## NbSrLiO4 (No. 82)
DFT-PBE results
net spin moment: 0.00 Bohr magnetons per atom

## Rb2SF6 (No. 12)
DFT-r2SCAN results
net spin moment: 0.00 Bohr magnetons per atom

## Nb2CuNaS4 (No. 10)
DFT-r2SCAN results
net spin moment: 0.00 Bohr magnetons per atom

## MgTlLi2Br6 (No. 2)
r2SCAN+rVV10 results
net spin moment: 0.00 Bohr magnetons per atom

## Cs3MnO4 (P21/m)
r2SCAN+U results
remark: the magnetic order is undecided
net spin moment: 0.00 Bohr magnetons per atom

## MgCu2SiSe4 (No. 31)
r2SCAN+rVV10 results
net spin moment: 0.00 Bohr magnetons per atom

## CuFeS4 (P21/c)
DFT-r2SCAN results
net spin moment: 0.09 Bohr magnetons per atom

## Cr3Rb2Te2S2 (No. 42)
r2SCAN+rVV10 results
remark: the magnetic order is undecided
net spin moment: 0.00 Bohr magnetons per atom